{"formula": "Pt4IrSc5", "sg": "P4/mmm, #123", "case": "neutral platinum vacancy defect (14-fold site), relative to the pure elements, supercell of 40 atoms", "xc": "DFT-r2SCAN", "defect formation energy [eV]": 2.45}
{"formula": "Mo5Hf5Ge6", "sg": "P321, #150", "case": "neutral molybdenum vacancy defect (13-fold site), relative to the pure elements, supercell of 32 atoms", "xc": "r2SCAN+SOC", "defect formation energy [eV]": 1.13}
{"formula": "Cu8YMg3", "sg": "Cm, #8", "case": "neutral copper vacancy defect (site 4 of 4), relative to the pure elements, supercell of 36 atoms", "xc": "DFT-HSE06", "remark": "doubtful: it includes the strain energy of another functional's geometry", "defect formation energy [eV]": 1.12}
{"formula": "Pd2La2Mg", "sg": "P4/mbm, #127", "case": "neutral lanthanum vacancy defect, relative to the pure elements, supercell of 30 atoms", "xc": "DFT-PBEsol", "defect formation energy [eV]": 3.17}
{"formula": "Ag2NaSbBr6", "sg": "R3, #146", "case": "neutral silver vacancy defect (site 2 of 2), relative to the pure elements, supercell of 30 atoms", "xc": "r2SCAN+D3(BJ)-ATM", "defect formation energy [eV]": 0.88}
{"formula": "SnAu2BaSb", "sg": "I-4m2, #119", "case": "neutral antimony vacancy defect, relative to the pure elements, supercell of 25 atoms", "xc": "DFT-r2SCAN", "defect formation energy [eV]": 0.85}
{"formula": "Ag12In6Sn", "sg": "R-3", "case": "neutral In vacancy, 38-atom cell, from the pure elements", "xc": "DFT-PBEsol", "defect formation energy [eV]": 0.29}
{"formula": "Sb3Se4", "sg": "R-3m", "case": "neutral Sb vacancy (site 1 of 2), 49-atom cell, Se-rich", "xc": "r2SCAN+D4", "remark": "doubtful: it includes the strain energy of another functional's geometry", "defect formation energy [eV]": -1.83}